Simulation summary

PBEsol+DMFT gives orthorhombic ordered TiSi₀.₅Ge₀.₅ [Cmmm] a maximum dynamically screened moment of a d shell in the paramagnetic state of 0.108 Bohr magnetons, a max. instantaneous d moment of 1.612 Bohr magnetons and a quasiparticle mass renormalisation of 1.147.
PBEsol+DMFT gives TiF [R-3m] (+2% biaxial strain in the (0001) plane, other dimensions held) a maximum dynamically screened moment of a d shell in the paramagnetic state of 0.084 Bohr magnetons, a max. instantaneous d moment of 1.552 Bohr magnetons and a quasiparticle mass renormalisation of 1.252.
PBEsol+DMFT predicts that hexagonal TiZr₂N₃ [P6₃/mmc] has a maximum dynamically screened moment of a d shell in the paramagnetic state of 0.132 Bohr magnetons, a max. instantaneous d moment of 1.447 Bohr magnetons and a quasiparticle mass renormalisation of 1.110.
PBEsol+DMFT predicts that RuCoAl [Cmcm] (-0.8% biaxial strain in the (001) plane) has a maximum dynamically screened moment of a d shell in the paramagnetic state of 1.079 Bohr magnetons, a max. instantaneous d moment of 1.698 Bohr magnetons and a quasiparticle mass renormalisation of 2.460.
PBEsol+DMFT predicts that tetragonal TiHfGe [P4/nmm] has a maximum dynamically screened moment of a d shell in the paramagnetic state of 0.233 Bohr magnetons, a max. instantaneous d moment of 1.642 Bohr magnetons and a quasiparticle mass renormalisation of 1.159.
PBEsol+DMFT gives CoAu2CuSn2 [Immm] (+0.75% uniaxial strain along [100]) (remark: not the ground state) a maximum dynamically screened moment of a d shell in the paramagnetic state of 0.604 Bohr magnetons, a max. instantaneous d moment of 1.488 Bohr magnetons and a quasiparticle mass renormalisation of 1.670.
PBEsol+DMFT predicts that Cs2AgAuTiS4 [C222] (at 1 GPa) has a maximum dynamically screened moment of a d shell in the paramagnetic state of 0.000 Bohr magnetons and a max. instantaneous d moment of 1.497 Bohr magnetons.
PBEsol+DMFT gives tetragonal YNi₂GeP [I4mm] a maximum dynamically screened moment of a d shell in the paramagnetic state of 0.039 Bohr magnetons, a max. instantaneous d moment of 0.972 Bohr magnetons and a quasiparticle mass renormalisation of 1.160.